Computed values

HSE06 run on GaAgO2 in Pna21, #33, point defect Zn(Ga), substituted fraction x = 1/8 finished: theoretical widest gap near the Fermi level = 1.195 eV, theoretical gap between filled and empty levels = 0.055 eV, net spin moment of the cell = 1 μB, largest spin moment on one atom = 0.294 μB; vs observed: undoped GaAgO2 (β, Pna21): band gap 2.1 eV